[r2SCAN+rVV10] H-terminated Si0.5Ge0.5(100)-(2×1) (one H per dimer atom), B atom (in BCl2; bonded to 2 Cl, and to Si of the surface) of the adsorbed product of the step Si-H* + BCl3 → Si-BCl2* + HCl, adsorbed at a surface density of 0.82 × 10¹⁴ per cm² (remark: one random arrangement of the alloy; the product may have lower forms): boron–chlorine bond length = 1.75 Å, adsorbate–surface B–Si bond length = 2.00 Å, height along the surface normal, measured from the adsorbate-free slab's topmost heavy atom = 1.8 Å